Calculated properties

formula; symmetry; case; method; remark; result
molybdenum; Im3̄m, no. 229; interstitial-substitutional O-P pair (P on the Mo site), 108-site supercell, 2.81 Å apart, sharing no host neighbours, O beside 5 Mo; DFT (r2SCAN); "not checked against measurements; the interaction reaches far, so further shells and periodic images may matter"; binding energy (positive if they attract) 0.646 eV
4H-silicon carbide; P6₃mc, no. 186; Cl–vacancy complex (Cl_C–V_Si), on the hexagonal site of C and the quasi-cubic site of Si, net spin 1 μB at charge 0 and 0 μB at charge -1; DD-r²SCAN; such barriers missed their lab check, and real ones can be far lower; "classical capture barrier from the configuration-coordinate curves (electron capture at charge 0) 0.58 eV; Marcus capture barrier (electron capture at charge 0) 0.61 eV; Marcus capture barrier (hole capture at charge -1) 1.76 eV"
amorphous oxide with a metal composition of In:Ga:Zn = 3:2:1; -; O atom (neighbours In at 2.10 Å (which has 6 O), In at 2.18 Å (6 O), In at 2.19 Å (5 O), In at 2.64 Å (6 O)), defect-free, quenched sample 8, 1 eV broadening, energy scale calibrated to ZnO's measured peak; r²SCAN with half a core hole; "such values missed their lab check; a learned potential made the glass"; "onset of the O K-edge absorption (where the cross-section reaches 0.25 Mb) 531.08 eV; centroid of the O K-edge absorption (over 528 to 548 eV) 538.28 eV; peak energy of the O K-edge absorption (1st of 2 peaks) 533.2 eV; peak energy of the O K-edge absorption (2nd of 2 peaks) 539.7 eV"
the reaction Si3H8* → SiH3SiH2SiH2* + H* on Si-terminated MnP-type RhSi(011) (axes b < a < c) precovered with 10.1 F per nm²; -; 1.58 nm² cell; harmonic transition-state theory on r²SCAN+rVV10//rev-vdW-DF2; "the same calculation in rev-vdW-DF2 missed its lab check on clean surfaces' barriers; the layer has a lower arrangement that the search missed; the surface itself rearranges; counts from the reactant's rearranged layer; may include a further rebuilding of the surface; a lower path, on which other bonds change too, may exist; the barrier may be too low, as DFT didn't follow the whole path; any barrier to entering the layer is left out; DFT didn't follow the whole path"; log10 of the reaction probability per collision from the gas (300 °C, if the layer doesn't block it) 0.0
interstitial Si near the interface of SiO2 on Si3N4; -; 2.3 Å into the amorphous Si3N4 from interface 1, bonded to 2 N at charge +2, bonded to 1 N + 3 Si at charge -2; HISS; "one site in one model; shallow levels aren't counted; includes a wider rearrangement of the stack; its rebonding leaves an atom further out short of a bond; the defect moves or rebonds away from this site"; "stable charge with the Fermi level at the VBM of amorphous Si3N4 2 e; stable charge with the Fermi level at the CBM of amorphous Si3N4 -2 e"
hydroxylated α-Al₂O₃(0001) surface (15.3 bridging OH nm⁻²); -; reaction O-H* + Cu(acac)2 → O-Cu(acac)* + Hacac (first ligand exchange), 1.37 nm² cell; r²SCAN+rVV10; -; "zero-point correction to the adsorption energy before reaction 0.00 eV; zero-point correction to the reaction energy (from the separated reactants to the separated products) -0.01 eV"
polar orthorhombic (Pca21) Hf0.5Zr0.5O2 with uncompensated vacancies on 1.56% of the O sites; -; (111) film at +2% biaxial strain, one quasi-random Hf16Zr16O63 cell, uniform polarization reversal with the polar and spacer layers swapping roles; r²SCAN+rVV10; another path to the same state is lower; "volume per cation site (at the transition state) 35.68 Å³; computed band gap (at the transition state) 1.69 eV"
vacancy-compensated monoclinic P21/c HfO₂ (12.5 cation% Y, 3.12% of O sites vacant) with the dopants in successively filled adjacent cation layers perpendicular to [010] of the polar phase; -; stress-free, Hf28Y4O62 cell; DFT (PBEsol); not checked against measurements; energy relative to the polar Pca21 phase -27.8 meV per formula unit
F_O in amorphous In-Ga oxide (In:Ga = 1:1); -; at an O site originally bonded to Ga at 1.88 Å, Ga at 1.90 Å, In at 2.18 Å; hybrid DFT (HSE06); "a learned potential made the glass; not checked against measurements; one site in one model; one of its charges may have a lower form; a lower form exists; may include the glass's own relaxation; it settled at another place or with other bonds"; transition level below conduction band (+1/-1) -0.94 eV
an extra O atom in amorphous TaB2; -; in one cell, at the most stable site, with nearby atoms B 1.49, Ta 2.07, Ta 2.14, Ta 2.17 Å away; DFT (r2SCAN); "a most stable site has a host atom moved to another place, and a lower one may have been missed; a learned potential made the glass"; "Bader charge of O -1.45 e; rough partial volume of O 7.1 Å³; largest displacement of a host atom (one of B) 3.19 Å"
titanium adatom defect on an unsupported 2H-WS₂ monolayer with 2% in-plane biaxial tensile strain; -; -; hybrid DFT (HSE06); such sites, shapes and spins missed their lab check; "height of the Ti atom above the sheet's outer atomic plane (charge +1) 1.57 Å; Bader charge of the Ti atom (charge +1) 1.14 e; net spin moment (charge 0) 0.0 μB; distance from the Ti atom to its nearest neighbour, S (charge 0) 2.12 Å; Bader charge of the Ti atom (charge 0) 1.44 e"
In₂O₃ in the amorphous phase; -; O atom (bonded to 4 In at 2.17 to 2.31 Å), defect-free, quenched sample 6; HSE06 on r²SCAN geometries; "such values missed their lab check; a learned potential made the glass"; quadrupole coupling C_Q of ¹⁷O -1.93 MHz
Sn migration along the coincidence-lattice interface of Rh(111) with Si-terminated 3C-SiC(111); -; matched at 4:3 surface cells, rotated by 30°, SiC strained by 0.7% and 0.7%; RPBE; "the same calculation in r2SCAN missed its lab check; an idealized interface"; "migration barrier of the pair of substitutional Sn and a vacancy on Rh sites (along [-101]) 1.61 eV; migration barrier of the pair of substitutional Sn and a vacancy on Rh sites (along [1-21]) 1.61 eV"
metathesis reaction SnH₃Cl + SiH₄ → SnH₄ + SiH₃Cl in the gas phase; -; -; ωB97M-V//ωB97X-D3(BJ); -; "Eckart tunneling factor at the highest transition state (100 °C) 1.1; Eckart tunneling factor at the highest transition state (200 °C) 1; Eckart tunneling factor at the highest transition state (300 °C) 1; Eckart tunneling factor at the highest transition state (400 °C) 1"
α-quartz SiO₂(101̄0) with 7.6 vicinal silanols per nm²; -; "etch step (*O)2SiF2 + HCl(g) → (*O)SiClF2 + *OH (HCl breaking the Si-O back bond; once the site has reacted with 1 HF), 1.31 nm² cell"; r²SCAN+rVV10; charges from the smooth valence density; "total Bader charge of the atoms that came from the gas (at the transition state) -0.04 e; total Bader charge of the atoms that came from the gas (with the products adsorbed) -0.02 e"
trimolybdenum silicide; Pm3̄n, no. 223; W in an interstitial position; optB86b-vdW on r²SCAN geometries; "not checked against measurements; it pushes an atom of Si off its site"; solution energy (against bulk W) 7.34 eV